τ-boride Tm2Ni21B6; DFT-r2SCAN (remark: 4f levels left out); calculated E_g: 0.0 eV
orthorhombic MnAu14Ga intermetallic (Amm2); DFT-r2SCAN; magnetization M: 0.0 Bohr magnetons per atom